First-principles data

CuHoGeCl6 in R3 was studied in r²SCAN (remark: 4f moments left out), where its net moment equals 0.0 μB per atom.
TiZnAg2S4 in I-4 was studied in r2SCAN+rVV10, where its net moment equals 0.0 μB per atom.
Pb2CaF6 in P-3m1 was studied in r²SCAN, where its net moment equals 0.0 μB per atom.
Within r2SCAN+rVV10, GaRhTiMg in F-43m is found to have a net moment of 0.0 μB per atom.
Within HSE06, Ca2AsH in Cmcm is found to have a net moment of 0.0 μB per atom.
RhNi2Sb in P4/mmm was studied in PBE, where its net moment equals 0.0 μB per atom.
Within PBEsol, Al2IrGe3 in I4cm is found to have a net moment of 0.0 μB per atom.
In9Ir2Ba in P6/mmm was studied in r²SCAN, where its net moment equals 0.0 μB per atom.